First-principles data

MoSi2O6 (C2/c) by Meep, on r2SCAN+U with the gap of HSE06 -> extinction ratio of the wire grid at 193 nm 10.1 dB, wire-grid transmittance T at λ = 193 nm 53 %
Pm$_4$HgS$_2$ (P6$_3$/mmc, hexagonal) by r2SCAN+rVV10 -> spectral width of the hyperbolic region 0.00 eV, CIELAB chroma 10, CIE 1976 lightness (L*) 77, a* -3, colour coordinate b* 9, smallest principal plasma frequency ħω_p 1.77 eV
Sr$_2$VO$_4$ (I4/mmm, tetragonal) by r2SCAN, Reuss's bound at 300 K -> r2SCAN Reuss-averaged bulk modulus at 300 K 132.5 GPa
erbium aluminum garnet (Er$_3$Al$_5$O$_{12}$) by r2SCAN+U, at the ground state's structure -> estimated energy separation from the Ce³⁺ 5d state to the conduction band minimum 0.80 eV
digenite (Cu$_9$S$_5$) by r2SCAN -> net magnetization 0.00 Bohr magnetons per atom
SrMgCl4 (I41/a) by r2SCAN+rVV10 -> enthalpy of formation -2.55 eV atom⁻¹
gamma-Ag$_2$WO$_4$ (Fd$\bar{3}$m, cubic), gap: own by r2SCAN with the gap of HSE06, with independent particles -> largest principal refractive index in the long-wavelength limit 2.03, single-oscillator energy E$_0$ 8.8 eV
kravtsovite (PdAg$_2$S) by PBEsol -> K$_0$ 102 GPa